Simulation summary

Formula	Symmetry	Functional	Calculated density [g/cc]	Formation energy ΔE_cp relative to the most competing phases [meV/atom]	Cohesion energy [eV/atom]
ordered Hf0.5Ti0.5SnO3	R3, #146	DFT-r2SCAN	5.46	73	6.09